Simulation summary

Ni1 Pd1 Te4 (space group P2/m, no. 10) by LDA -> density of states within about 0.2 eV of the Fermi level 0.488 states/eV per atom